First-principles data

Ti3HfCN3 (P4/mmm, #123) by mBEEF -> formation energy from the elements -1.61 eV/atom